[optB88-vdW//r²SCAN+rVV10] bare W(110) surface, reaction HfCl4 → HfCl3* + Cl* at a full inhibitor layer of diethyl disulfide (bound by Et2S2 → 2 C2H5S*; 2.7 per nm²), lateral cell area: 1.48 nm² (remark: not checked against measurements; from a constrained structure, not a true saddle; the inhibitors move aside, over an unknown barrier; the top may be a constrained point on the way into the layer): transition-state energy (relative to the separated reactants) = -0.22 eV, shift of the transition-state energy by the inhibitor (inhibited less uninhibited surface, each at its best site) = 2.23 eV
[LAK on r²SCAN geometries] a-InGaZnO₄ (cooling rate 3 K/ps), In atom (neighbours O at 2.14, 2.15, 2.18, 2.22, 2.31 and 2.52 Å; nearest metal Zn at 3.03 Å; 2.76 Å from the defect) at interstitial H (charge 0; as H on metal; nearest metals In at 2.0 Å, Ga at 2.1 Å, Ga at 2.7 Å, Ga at 2.7 Å and In at 2.8 Å) (remark: a learned potential made the glass; the structure isn't a minimum in HSE06; this form is never the stable one in HSE06): net s spin on the atom (in its PAW sphere) = -0.002 electrons, net p spin on the atom (in its PAW sphere) = -0.002 electrons, net d spin on the atom (in its PAW sphere) = -0.001 electrons
[harmonic transition-state theory on r²SCAN+rVV10//rev-vdW-DF2] BH₃* + I* -> BH₂* + HI* on Mo (321) (remark: the same calculation in rev-vdW-DF2 missed its lab check on barriers): log10 of the forward rate constant in s⁻¹ (200 °C, per site at unit coverages) = -15.0, log10 of the forward rate constant in s⁻¹ (300 °C, per site at unit coverages) = -10.0, log10 of the forward rate constant in s⁻¹ (400 °C, per site at unit coverages) = -6.4, log10 of the backward rate constant in s⁻¹ (300 °C, per site at unit coverages) = 6.9
[r²SCAN on HSE06 geometries] diamond cubic silicon [Fd-3m], substitutional aluminum impurity next to the chromium interstitial, charge +1, spin 2, about Cs symmetry, nucleus: Si with 4 Si at 2.33 to 2.42 Å and 1 Cr at 2.53 Å, 2.53 Å from the atom with the most spin, mean of 2 alike: net spin on the atom (in its Voronoi cell) = 0.066 electrons
[LDA on r²SCAN+rVV10 geometries] a free-standing (100) film of 5 cation layers cut from rutile (P42/mnm) TiO2, bare (remark: not checked against measurements): surface energy (mean of both faces) = 1.10 J/m2, magnitude of the difference between its faces' vacuum levels = 0.00 eV
[PBEsol ΔSCF on r²SCAN+rVV10 geometries] bare Rh(111), Br atom (bonded to 3 Rh of the surface; one of 2 alike) of reacted Br2 (split into 2 × Br (on Rh)), coverage 1.01 per nm² (remark: not checked against measurements; other products may be lower): core-level Br 3d5/2 binding-energy shift (relative to Br bonded to Br in gaseous Br2, after adding the adsorbate-free surface's work function) = -3.03 eV
[scalar-relativistic r²SCAN] an isolated pair of neutral Si and Lu atoms, lowest electronic state found, relative to the separate atoms (remark: not checked against measurements): interaction energy (0.25 Å apart) = 9384.5 eV, interaction energy (0.3 Å apart) = 5938.8 eV, interaction energy (0.35 Å apart) = 3951.4 eV, interaction energy (0.4 Å apart) = 2742.0 eV, interaction energy (0.45 Å apart) = 1956.5 eV, interaction energy (0.5 Å apart) = 1416.3 eV
[HSE06 ΔSCF on r²SCAN geometries] zinc-blende SiGe [F-43m], boron interstitial, an ordered alloy, charge +1, atom: B with 1 Si at 2.02 Å and 4 Ge at 2.15 to 2.34 Å, part of the defect (remark: such values missed their lab check, which had only other elements; one k-point can split like atoms by about 0.3 eV): core-level B 1s binding-energy shift (relative to B on Ge's site at charge -1) = 1.71 eV
[PBEsol] C54-titanium disilicide, interstitial boron diffusion, path: the lowest for long-range travel along one line (remark: not checked against measurements): migration barrier = 1.77 eV, migration volume (positive if pressure raises the barrier) = 4.8 Å³, slope of the migration barrier with tensile biaxial strain in the (001) plane = -124 meV/%, slope of the migration barrier with tensile strain under uniaxial stress along [100] = -44 meV/%
[transition-state theory on PBE0-D3(BJ)] gas-phase reaction Fe(iPr-amd)3 + H2O → Fe(OH)(iPr-amd)2 + HiPr-amd, iPr-amd: N,N'-diisopropylacetamidinato (remark: not checked against measurements; a ground state's spin is unsure; the barrier from the reactants' complex may be much higher): log10 of the rate per molecule in s⁻¹ under 100 Pa of the co-reactant (200 °C) = -0.9, log10 of the rate per molecule in s⁻¹ under 100 Pa of the co-reactant (300 °C) = -0.5, log10 of the rate per molecule in s⁻¹ under 100 Pa of the co-reactant (400 °C) = -0.3
[transition-state theory on CCSD(T)//ωB97M-V] gas-phase reaction HfCl3(OiPr) → HfHCl3 + Me2CO (remark: not checked against measurements; the saddle lies below the separated products): log10 of the high-pressure rate constant in s⁻¹ (200 °C) = -11.3, log10 of the high-pressure rate constant in s⁻¹ (300 °C) = -6.1, log10 of the high-pressure rate constant in s⁻¹ (400 °C) = -3.3
[LDA on rescaled PBEsol geometries] cubic titanium nitride [Fm-3m], step B, running along a close-packed row and exposing a triangular microfacet, on the nitrogen-terminated (111) surface, single-height unreconstructed steps separated by 11.2 Å terraces on (553), edge termination ranked second in stability by PBEsol at the centre of the chemical potential window, lowest coordination number 2 on N, surplus of 0.33 N atoms per period with respect to bulk and terraces (remark: the same calculation in r2SCAN+rVV10 missed its lab check; may include a rearrangement that the flat terrace's cell can't make; the unreconstructed terrace may be unstable against steps): step formation energy per period (chemical potentials midway between the pure elements' limits) = 2365 meV, step formation energy per length (chemical potentials midway between the pure elements' limits) = 799.9 meV/Å, step formation energy per period (Ti-rich, at pure Ti's chemical potential) = 3091 meV, step formation energy per period (N-rich, at pure N's chemical potential) = 1639 meV
[HSE06-D3(BJ)//r²SCAN+rVV10] amorphous SiO₂ film surface with an areal OH density of 4.1/nm², reaction PhSH → SPh* + H* (by S-H scission, opening one of the surface's Si-O bonds; PhSH = benzenethiol), lateral cell area: 1.45 nm² (remark: r2SCAN+rVV10 missed its lab check on barriers; one patch of a glass that a learned potential made; the slab has a lower form): activation barrier (from the adsorbed state) = 1.57 eV, transition-state energy (relative to the separated reactants) = 0.46 eV
[HSE06] O-vacancy center near the interface of a nitrided SiO₂ gate dielectric on polar-oriented 4H-SiC, depth 3.0 Å in a-SiO₂ from interface 1, Si-face 4H-SiC(0001)/nitrided SiO₂, site bound to 2 Si (remark: one site in one model; this method missed its lab check): isotropic Si-29 hyperfine coupling of the atom with the most spin (charge state +1) = -1227.6 MHz
[PBEsol ΔSCF on r²SCAN+rVV10 geometries] pristine Ru(0001), surface Ru atom (bonded to H and 9 Ru; level with the adsorbate-free surface's top heavy atom) beside intact adsorbed AlEt3, at a coverage of 0.99/nm² (remark: its lab check passed, but had no case like this; partly dissociated, with a bond stretched by over 18%): core-level Ru 3d5/2 binding energy (from the Fermi level, calibrated to one measured line) = 279.71 eV, core-level Ru 3d5/2 binding-energy shift (relative to the substrate's own line) = -0.28 eV
[ωB97M(2) with measured sublimation enthalpies and rev-vdW-DF2's formation energy of the solid] reaction 2 Ni(CH2CHCH2)Cp(g) + 1/2 Si2Cl6(g) + 7/2 H2(g) → Ni2Si(s) + 2 CpH(g) + 2 CH3CHCH2(g) + 3 HCl(g) (remark: the same calculation in ωB97M-V missed its lab check): reaction enthalpy at 298 K = 1.33 eV